First-principles data

With r2SCAN, we obtain for Ba2VSe3S [P21] a DOS within ~0.4 eV of EF of 0.263 states/eV per atom, a near-EF spin polarization of 99.59 %, a largest single-site spin moment (m_max) of 1.039 μ_B and a Ba2VS4–Ba2VSe4 mixing energy (P21/m endmembers as reference) of -5.580 meV/atom.